Computed values

Q: What does r²SCAN+rVV10 give for the reaction Ti-O + HF → Ti-F + H-O of one molecule with one Ti-O bond in amorphous phase of SrTiO3 (at one 1.8 Å bond picked for a low transition state, with the attacked Ti bonded to 5 O, and the leaving O to 1 Ti and 3 Sr at angles of 100°, 100° and 106° to the bond, before the molecule comes) (remark: a learned potential made the glass)?
A: The net Bader charge of the titanium atom under attack is 2.22 e and the Bader effective charge of the departing O atom is -1.27 e.